Within r2SCAN+rVV10, a-SiZrOxNy (Si:Zr = 78:22, O:N = 71:29) (remark: a learned potential made the glass) is found to have a density (d) of 3.240 g/cc, a modulus of elasticity of 123 GPa, an average cation CN of 4.37, an avg. bond length of 1.795 Å and a formation energy of -2.46 eV/atom.
a-Ga0.69In0.19Zn0.12O1.44 was studied in r2SCAN+rVV10 (remark: a learned potential made the glass), where its density (d) equals 5.602 g/cc, its modulus of elasticity equals 107 GPa, its average cation CN equals 4.73, its avg. bond length equals 1.964 Å and its formation energy equals -1.90 eV/atom.
amorphous Si38Te62 was studied in r2SCAN+rVV10 (remark: a learned potential made the glass), where its density (d) equals 4.278 g/cc, its modulus of elasticity equals 18.6 GPa, its average CN equals 2.77, its avg. bond length equals 2.519 Å and its formation energy equals 0.0179 eV/atom.
amorphous As39Ge17Sb11Se33 was studied in r2SCAN+rVV10 (remark: a learned potential made the glass), where its density (d) equals 4.862 g/cc, its modulus of elasticity equals 27.2 GPa, its average CN equals 2.86, its avg. bond length equals 2.501 Å and its formation energy equals -0.0283 eV/atom.
a-Si0.65Na0.3Zn0.05O1.5 was studied in r2SCAN+rVV10 (remark: a learned potential made the glass), where its density (d) equals 2.437 g/cc, its modulus of elasticity equals 52.5 GPa, its average cation CN equals 4.24, its avg. bond length equals 1.902 Å and its formation energy equals -2.77 eV/atom.
Within r2SCAN+rVV10, amorphous Sb10Te57Se33 (remark: a learned potential made the glass) is found to have a density (d) of 5.477 g/cc, a modulus of elasticity of 18.3 GPa, an average CN of 2.30, an avg. bond length of 2.718 Å and a formation energy of 0.0484 eV/atom.
Within r2SCAN+rVV10, a-Hf0.71Al0.22Mg0.07O1.82 (remark: a learned potential made the glass) is found to have a density (d) of 8.064 g/cc, a modulus of elasticity of 153 GPa, an average cation CN of 5.98, an avg. bond length of 2.054 Å and a formation energy of -3.59 eV/atom.
Within r2SCAN+rVV10, a-Al0.5Hf0.36Si0.14O1.75 (remark: a learned potential made the glass) is found to have a density (d) of 5.694 g/cc, a modulus of elasticity of 137 GPa, an average cation CN of 5.18, an avg. bond length of 1.924 Å and a formation energy of -3.36 eV/atom.
a-Ge0.14As0.11Sb0.05Se0.7 was studied in r2SCAN+rVV10 (remark: a learned potential made the glass), where its density (d) equals 4.392 g/cc, its modulus of elasticity equals 14.5 GPa, its average CN equals 2.45, its avg. bond length equals 2.423 Å and its formation energy equals -0.110 eV/atom.
Within r2SCAN+rVV10, a-Ga0.29Ge0.13Se0.58 (remark: a learned potential made the glass) is found to have a density (d) of 4.676 g/cc, a modulus of elasticity of 32.7 GPa, an average CN of 3.09, an avg. bond length of 2.459 Å and a formation energy of -0.479 eV/atom.
amorphous Hf93La7 oxynitride with 35% N was studied in r2SCAN+rVV10 (remark: a learned potential made the glass), where its density (d) equals 9.660 g/cc, its modulus of elasticity equals 157 GPa, its average cation CN equals 6.13, its avg. bond length equals 2.165 Å and its formation energy equals -2.99 eV/atom.
a-Si0.78Al0.22O1.89 was studied in r2SCAN+rVV10 (remark: a learned potential made the glass), where its density (d) equals 2.358 g/cc, its modulus of elasticity equals 78.6 GPa, its average cation CN equals 4.01, its avg. bond length equals 1.648 Å and its formation energy equals -3.00 eV/atom.